1. h-boron nitride (space group P6_3/mmc), Be_B-C_N associate, q = 0, S = 1, approximately C2v symmetry, experimental lattice: DD-PBE0 on HSE06 geometries (remark: such values missed their lab check; the ground state is unsure; not corrected for spin contamination; values under 150 MHz may be the supercell's) electron spin dipole-dipole part of the fine-structure parameter D 19410 MHz, spin-spin ZFS parameter abs(ESS) 15 MHz